- Σ3 (112)[1-10] symmetric tilt CSL boundary in CsCl-type NiAl with Al substituted by P, substituting for Al 3.6 Å from the boundary plane, one solute atom per 0.80 nm²: r2SCAN meta-GGA (remark: not checked against measurements) solute binding energy relative to a substitutional site in bulk NiAl, negative if bound -0.05 eV